First-principles data

Compound & Symmetry & System & Theory & Surface energy [J/m2] \\
\hline
InGa2Sb3 & I-4m2 & (100) surface, 8.8 Å film & PET-MAD-S 1.6 (machine-learned potential) & 0.51 \\